Computed values

Crystal, Symmetry, System, observed, Method, Remark, Surface energy [J/m^2]
Bi3O2Cl2F3, P-1, (100) surface, -, r2SCAN+rVV10, -, 0.33
titanium (Ti), "P6/mmm, hexagonal", (11-20) surface, Ti (P63/mmc): mean surface energy = 1.7 J/m², DFT (r2SCAN), -, 2.30
B2 LaZn(211) surface, -, -, -, DFT (r2SCAN), -, 0.94
ZrMoP(10-10) surface, "P-62m, hexagonal", -, -, DFT (r2SCAN), -, 2.33
ThRu3B2(11-21) surface, "P6/mmm, hexagonal", -, -, DFT (r2SCAN), -, 2.08
AcIr2(111) surface, "Fd-3m, cubic", another cut, -, DFT (r2SCAN), -, 1.55
LiNdSeS(10-14) surface, "R3m, rhombohedral", -, -, DFT (r2SCAN), -, 0.45
C14 YOs2, P63/mmc, (10-10) surface, -, DFT (r2SCAN), -, 2.24
orthorhombic CaCl2, Pnnm, (010) surface, -, DFT (r2SCAN), -, 0.32
LuNbOs2, P4/mmm, (001) surface, -, DFT (r2SCAN), -, 2.42
Heusler ScNi2Sn(331) surface, "Fm-3m, cubic", no spin, -, DFT (r2SCAN), -, 1.53
NiRhP(100) surface, "P4/nmm, tetragonal", no spin, -, DFT (r2SCAN), -, 1.88
ZrNbRe2(110) surface, "Fm-3m, cubic", -, -, DFT (r2SCAN), -, 2.85
NiCuZn3Sb3(0001) surface, "P3m1, trigonal", no spin, -, DFT (r2SCAN), -, 0.50
PaRu2OsB(100) surface, "P4/mmm, tetragonal", -, -, DFT (r2SCAN), -, 2.69
C15 LuCo2(111) surface, -, another cut, -, DFT (r2SCAN), -, 1.79
rock-salt lanthanum monoselenide(100) surface, -, -, -, DFT-PBE, -, 0.46
Re4CoSi(211) surface, "I422, tetragonal", no spin, -, DFT (r2SCAN), -, 3.12
LiNdTeS(0001) surface, "R-3m, rhombohedral", another cut, -, DFT (r2SCAN), may be polar, 0.72
Ta4GaC3(0001) surface, "P6_3/mmc, hexagonal", -, -, DFT (r2SCAN), -, 2.39
LaZn2Al2(110) surface, "I4/mmm, tetragonal", -, -, DFT (r2SCAN), -, 1.31
Mn2(CN2)N, R-3m, (10-11) surface, -, DFT (r2SCAN), -, 0.97
Ir3PdP(001) surface, "P4/nmm, tetragonal", -, -, DFT (r2SCAN), -, 1.42
YRu(110) surface, "Pm-3m, cubic", -, -, DFT (r2SCAN), -, 1.69